Computed values

Calculations on aqueous [VF2(H2O)4] (octahedral, quartet) with ωB97M-V/SMD//B3LYP-D4 with no outer waters yield a Wiberg bond order of the V–F bond of 0.34, a minimum vanadium–water Wiberg bond index of 0.20 and a highest WBI among the V–H2O bonds of 0.22.
With r2SCAN+rVV10, we obtain for an isolated Cu adatom on 2 ML of pseudomorphic Mo on W(110) (remark: the added element's arrangement is assumed) a nearest-neighbor Mo distance at the saddle point of the minimum-barrier hop of 2.48 angstrom, a z_TS − z_top(clean) for the lowest-barrier hop of 2.01 angstrom, a Bader charge at the saddle point for the most favorable hop of -0.24 e and an adatom local spin magnetic moment, magnitude, by Hirshfeld analysis at the saddle of the minimum-barrier hop of 0.00 Bohr magnetons.